According to optB88-vdW//r2SCAN+rVV10, the reaction [C4H12NSi]* + Mo(cht)(CO)3 → [C4H12NSi]Mo(cht)(CO)2* + CO (Mo(cht)(CO)3 = tricarbonyl(cycloheptatriene)molybdenum) at a full inhibitor layer of bis(dimethylamino)dimethylsilane (bound by SiMe2(NMe2)2 + H* → SiC4H12N* + C2H7N; 1.8 per nm²) on amorphous Al2O3 with 7.2 OH per nm² (1.11 nm² cell) (remark: not checked against measurements; a spectator ligand has slipped on or left its metal; an unconfirmed saddle; one patch of a glass that a learned potential made; the slab has a lower form) has a transition-state energy referenced to the reactants at infinite separation of 0.95 eV and an energy barrier with respect to the adsorbed state of 1.81 eV.
According to RPBE//rev-vdW-DF2, cyclo[CH2CH2CH2CH2CH2CH2](ads) on Ru(10-15) (remark: the same calculation in rev-vdW-DF2 missed its lab check) has an adsorption energy (negative values indicate binding) of 0.26 eV and a reaction energy of formation from gaseous CH4 and gaseous H2 of 4.98 eV.
According to HSE06 on r2SCAN geometries, an O atom (bonded to 3 Ga; 3.86 Å from the defect) at an O vacancy holding two H (charge +2; as one H on metal and a hydroxyl; the missing O was bonded to 3 Ga; nearest metals Ga at 1.8 Å, Ga at 1.9 Å, Ga at 2.2 Å, Ga at 2.8 Å and Ga at 2.9 Å) in amorphous Ga2O3 (remark: such values missed their lab check; a learned potential made the glass) has a NQCC C_Q for ¹⁷O of 4.88 MHz.
At the PBE0-D3(BJ)//ωB97X-D3(BJ) level, the GeFCl2 + H⁻ channel of DEA to gaseous GeHFCl2 (remark: not checked against measurements) shows a reaction threshold energy from thermochemistry at 0 K of 2.67 eV.
According to r2SCAN, slip by 1/6[-1-12] on the (111) plane in cubic HfC (Fm-3m, no. 225) has a magnitude of the slip displacement vector of 1.895 Å.
At the HSE06 level, diffusion of interstitial gold in 3C-SiC (path: the lowest for long-range travel, charge +1) (remark: not checked against measurements) shows a migration energy of 1.81 eV, a volume of migration, defined as +∂Em/∂p of 1.8 Å3, a lowest slope of migration energy vs. tensile biaxial strain in the (001) plane among hop orientations of -57 meV/%, a strain derivative of the migration barrier for biaxial strain in the (001) plane (tensile positive), maximum over orientations of -22 meV/%, a minimum strain derivative of the migration barrier over orientations, uniaxial stress along [110] (tensile strain positive) of -159 meV/% and a max. dE_m/dε over orientations (uniaxial stress ∥ [110], tensile ε > 0) of 98 meV/%.
At the transition-state theory on HSE06-D3(BJ)//r2SCAN+rVV10 level, the reaction O-H* + Ru(EtCp)(NC4H4) → O-Ru(NC4H4)* + EtCpH (Ru(EtCp)(NC4H4) = (ethylcyclopentadienyl)(pyrrolyl)ruthenium) on amorphous WO3, OH coverage 4.1 nm⁻² (native WOx model) (1.46 nm² surface unit cell, gas-phase pressure of 10 Pa) (remark: r2SCAN+rVV10 missed its lab check on sticking probabilities; a lower path may exist; one patch of a glass that a learned potential made; with estimated vibrations) shows a common logarithm of the forward reaction rate coefficient (per second, from the adsorbed state) at 250 °C of -2.6.
According to rev-vdW-DF2//r2SCAN+rVV10, the reaction BuCN → C5H8N* + H* (by C-H scission; BuCN = pentanenitrile) on bare Mo(110) surface (simulation cell cross-section 1.12 nm²) (remark: not checked against measurements) has a ΔE_rxn (separated reactants → adsorbed products, surface annealed) of -3.53 eV.
According to collision-limit rate theory on r2SCAN-D4//ωB97X-D3(BJ), the gas-phase ligand exchange CuI + SiH3N(CH3)2 → Cu(N(CH3)2) + SiH3I (remark: not checked against measurements; no saddle was found, and the real rate may be far lower; the pair may be trapped as a complex) has a log10 rate constant (upper bound, cm3 molecule-1 s-1, 100 °C, high-P limit) of -28.9, a log10 rate constant (upper bound, cm3 molecule-1 s-1, 200 °C, high-P limit) of -24.7, a log10 rate constant (upper bound, cm3 molecule-1 s-1, 300 °C, high-P limit) of -21.9 and a log10 rate constant (upper bound, cm3 molecule-1 s-1, 400 °C, high-P limit) of -20.0.
According to B3LYP-D4/C-PCM, the second transition state in the aqueous oxidation of the Si-Ge bond of SiH2(GeH3)-GeH3 (a cluster model of SiGe) by HO2⁻ (3 further explicit waters, etchant at 1 mol/L, multistep oxidation; at this point: Ge-O forms, Si-Ge breaks and O-O breaks) has a length of the Si–Ge bond to the leaving group of 2.625 Å and a magnitude of the imaginary vibrational frequency of 459 1/cm.
According to ωB97M-V/C-PCM//B3LYP-D4, the acidic hydrolysis of Si(OH)F2-OH at the Si-O bond by H3O⁺ in aqueous solution (associative pathway, 3 additional explicit waters, etchant concentration 1 mol/L) (remark: this method missed its lab check; probably too high, as the hydronium must stay beside the bond) has a complexation free energy at 25 °C (reactant complex minus separated reactants) of 38.4 kJ/mol, a ΔG_TS1 relative to the sum of the isolated reactants (Si–O bond making, T = 25 °C) of 64.2 kJ/mol, a free energy of intermediate 1 (adduct) at 25 °C with respect to the separated reactants of 59.7 kJ/mol, a relative Gibbs energy of the adduct INT2 (25 °C, separated reactants as zero) of 61.5 kJ/mol, a ΔG(separated reactants → adduct IM3) at 25 °C of 61.6 kJ/mol and a ΔG‡ of TS4 (Si–O bond scission) measured from the separated reactants at 25 °C of 65.3 kJ/mol.
According to r2SCAN, interstitial Rh in amorphous Ta75Si25 (initially placed in the largest voids and relaxed, averaged over sites) (remark: a learned potential made the glass) has a Bader charge of Rh at rest of -1.51 e, a Bader atomic volume of Rh in the relaxed resting position of 18.2 Å3, a m_Rh at the local minimum of 0.0 μB and a nearest-neighbor distance of Rh in the relaxed structure of 2.34 Å.
According to BEEF-vdW on rescaled rev-vdW-DF2 geometries, Ni/Si-terminated NiSi(111) with one Ni atom 1.7 Å below the surface replaced by Sb (lattice constants ordered b < a < c, antimony displaced from the site upon relaxation) (remark: the same calculation in rev-vdW-DF2 missed its lab check on pure metals; a host atom moved far off its site; metastable, as the impurity lies over 1 eV lower away from the site) has an E_f(Sb_Ni) vs. SbH3(g) − 3/2 H2(g) and FM solid Ni of 1.47 eV.
According to CCSD(T)//ωB97X-D3(BJ), the gas-phase dissociative ionization e⁻ + SiCl3(OMe) → SiCl2(OMe) + Cl⁺ + 2 e⁻ (remark: not checked against measurements) has a reaction threshold energy from thermochemistry at 0 K of 17.74 eV.
At the HSE06 ΔSCF on r2SCAN geometries level, an O atom (neighbours Ga at 1.85 Å (which has 4 O), Ga at 1.85 Å (4 O), Zn at 2.01 Å (3 O); 2.92 Å from the defect) at interstitial H (charge -1; as H on metal; nearest metals Zn at 1.7 Å, In at 2.2 Å, In at 2.2 Å, Ga at 2.9 Å and In at 3.3 Å) in low-density non-crystalline InGaZnO4 (mass density 4.75 g/cm³) (remark: not checked against measurements; a learned potential made the glass; usually not the lowest form at this charge; includes a lasting rearrangement of the glass; without the cell's charged background, about 0.2 eV higher per unit of positive charge) shows an oxygen 1s core-level binding energy minus its mean value in the film without defects of -0.10 eV.
According to r2SCAN, an O atom (neighbours In at 2.09 Å (which has 6 O), In at 2.15 Å (6 O), In at 2.18 Å (6 O), In at 2.32 Å (6 O)) in amorphous In2O3 (defect-free, quenched sample 2) (remark: not checked against measurements; a learned potential made the glass) has an initial-state O 1s core-level binding energy shift relative to the O average in the defect-free film of 0.01 eV.